compound; space group; theory; lowest ω_opt(Γ) (< 0 if imaginary) [cm⁻¹]
Ni2AuAl; P4/mmm; SevenNet-0 (machine-learned potential); 91.92